Calculations on La2MgN2 (space group No. 139) with GGA-PBEsol yield a mean density of states in a window of roughly ±0.2 eV centred on EF of 0.383 states/eV per atom, a G_Hill of 56.79 GPa, a polycrystalline Young's modulus (Hill) of 141.5 GPa, a stiffness matrix element C11 of 167.1 GPa, a stiffness matrix element C12 of 72.87 GPa and a stiffness matrix element C13 of 57.33 GPa.

Calculations on Pd3Sc2Y (space group No. 123) with BEEF-vdW yield a mean density of states in a window of roughly ±0.2 eV centred on EF of 0.694 states/eV per atom.

Calculations on PbPdLa (space group No. 189) with GGA-PBEsol yield a mean density of states in a window of roughly ±0.2 eV centred on EF of 0.340 states/eV per atom.

Calculations on the MnZr2Hf3 (100) surface (space group No. 65) (film thickness 9.7 Å) with TM yield a mean density of states in a window of roughly ±0.2 eV centred on EF of 1.318 states/eV per atom.